HSE06+D3 run on NiO2 (P63mc) finished: theoretical Eg^dir = 2.822 eV
LDA run on ordered Sn0.75Ge0.25 (C2/m, #12) finished: D(E) averaged from about 0.4 eV below to about 0.4 eV above EF = 0.123 states/eV per atom